First-principles data

Formula  Space group  Case  measured  Method  Remark  Result
Ta3Mo  Pmma  neutral Ta vacancy (site 1 of 3), 32-atom cell  -  r²SCAN  -  maximum atomic displacement in the host lattice 0.142 Å
Sr₂Ca₂In₂N  I4₁/amd  (110) face, film 3.6 angstroms in thickness  -  HSE06  doubtful: it includes the strain energy of another functional's geometry  surface formation energy 0.60 J m-2
calcite-type aluminium orthoborate  R3̄c  Mn substituting for Al, site fraction 1/8  -  r²SCAN  -  calculated largest spacing between adjacent energy levels near the Fermi level 2.034 eV; calculated gap between the highest occupied and lowest unoccupied levels 0.000 eV
Pb₄SnS₄Te  R3m  (112̄0) face, film 4.2 angstroms in thickness  -  rSCAN  -  CBM depth below vacuum 3.19 eV
CuNb2O6  -  (100) film, about 11 Å thick (on the ordered crystal's own axes), with Se for the outermost O  -  HSE06  -  net spin moment 0.02 μB/atom
ordered Cd₀.₈Zn₀.₂Te  I4̄  -  Cd0.8Zn0.2Te (alloy, F-43m): optical gap = 1.57 eV (300 K, transmission cut-on energy, optical transmission)  HLE16  -  calculated largest spacing between adjacent energy levels near the Fermi level 1.635 eV; calculated gap between the highest occupied and lowest unoccupied levels 1.635 eV
ordered Sc₃Ga₀.₂₅Al₀.₇₅  P4/mmm  neutral Al vacancy (site 2 of 2), pure-element reservoirs, 32-atom supercell  -  PBEsol  -  formation energy 3.56 eV
DyAgSn  P6₃mc  -  -  PBEsol  doubtful: the run may have ended in a false, metastable or unconverged electronic or spin state  DOS within ~0.2 eV of EF 2.350 states/eV per atom; spin polarisation near the Fermi level -90.23 %; largest single-site spin moment (m_max) 4.630 μ_B
Pt₃Zn₂  -  film, in (0001) orientation,, parent-cubic {111} orientation, with a thickness of about 11 Å  -  HSE06  -  DOS within ~0.2 eV of EF 0.385 states/eV per atom
La3Ag2Zn  P4/mmm  (101) surface, 10.6 Å film  -  LDA  doubtful  DOS within ~0.2 eV of EF 1.189 states/eV per atom
TaNb10  C2/m  (001) surface, 14.1 Å film  -  PBEsol  -  DOS within ~0.2 eV of EF 1.167 states/eV per atom
SrMgAu₅  I4̄m2  Pb substituting for Mg, site fraction 1/4  -  PBEsol  -  DOS within ~0.4 eV of EF 0.341 states/eV per atom
BeZnTeS  Cm  -  -  PET-MAD-S 1.6 (machine-learned potential)  -  transverse sound velocity vt of the polycrystalline aggregate 2.853 km s⁻¹; θD^el 342.1 K
CaPd₂P₂  P2/m  neutral P on the Pd site (site 2 of 2), pure-element reservoirs, 30-atom supercell  -  HSE06  doubtful: it includes the strain energy of another functional's geometry  formation energy 2.70 eV
Mg₂MnCl₆  -  S substituting for Cl (next to 1 Mg and 2 Mn) in a sheet, site fraction 1/18  -  r²SCAN  -  cell spin magnetic moment 14 μ_B; largest single-site spin moment (m_max) 4.555 μ_B
La₂NiAu₂  C2/m  (010) face, film 6.0 angstroms in thickness  -  r2SCAN+rVV10  doubtful: it includes the strain energy of another functional's geometry  surface formation energy 1.31 J m-2
PdAu6  P4/mmm  neutral Pd vacancy, 28-atom cell, Au-rich  -  HSE06  doubtful: it includes the strain energy of another functional's geometry  formation energy 1.16 eV
RuNiGeSi  P2₁  (001) face, film 4.6 angstroms in thickness  -  r²SCAN  -  surface formation energy 1.76 J m-2
In₅Al₂As₆Sb  Cm  neutral H in an interstitial position, pure-element reservoirs, 28-atom supercell  -  r2SCAN+rVV10  doubtful: it includes the strain energy of another functional's geometry  formation energy 1.74 eV
FePt2Ni2  R3m  -  -  r²SCAN  -  formation energy -0.09 eV per atom
V4CrMn  P4/mmm  neutral Cr-on-V antisite (next to 4 Cr, 1 Mn and 9 V), 24-atom cell, from the pure elements  -  MACE-MPA-0 (machine-learned potential)  -  formation energy 0.14 eV
YRhPt  Imma  neutral Rh on the Pt site, periodic cell with 36 atoms  -  r²SCAN  -  DOS within ~0.4 eV of EF 0.700 states/eV per atom
Y₂Sc₅N₇  C2/m  (001) face, film 14.3 angstroms in thickness  -  r²SCAN  -  E_vac − E_VBM 4.05 eV
ZrCu3  P63/mmc  (0001) surface, 6.3 Å film  -  WC  -  calculated band-gap energy 0.00 eV